Simulation summary

1. monoclinic ScInAl4N6 (space group #8): rev-vdW-DF2 theoretical minimum direct energy gap 2.891 eV